First-principles data

crystal, theory, remark, energy difference between substitutional Ag and the most stable state of Ag there [eV], "energy of substitutional Ag paired with an Ir-site vacancy, relative to the lowest-energy Ag state there [eV]"
Ag diffusion in the Ir bulk, r2SCAN meta-GGA, this method missed its lab check, 0.00, 1.46